DFT results

According to DD-RSH-CAM, NaHgBiS4 (I-4) has a computed smallest direct gap of 2.210 eV.
According to r2SCAN+rVV10, ThCdNAs (R-3m) (+0.75% [11-20] uniaxial strain) has a volume of 20.7 Å³ per atom.
According to r²SCAN, SrSb2SnO6 (R3) (+1.5% [0001] uniaxial strain) (remark: doubtful; without LO-TO splitting) has a highest zone-center phonon of 707 cm⁻¹.
At the r2SCAN+SOC level, Mg4ZnCd3Al4 (P-43m) shows a formation energy of 0.06 eV per atom.
According to HSE06, Pb6S3SeTe2 (C2/m) (+3.6% shear deformation between [010] and [100]) has a computed band gap of 0.82 eV.
According to PET-OMAD-S (machine-learned potential), Al5PAs4 (I-4) has a formation energy of -0.46 eV per atom.
At the PBEsol level, BeMg2CdTe4 (Cm) shows a formation energy of -0.55 eV per atom.
According to HSE06, Cr2Ir (Cmcm) has a lowest optical phonon at the zone centre (negative if imaginary) of 90.23 cm⁻¹.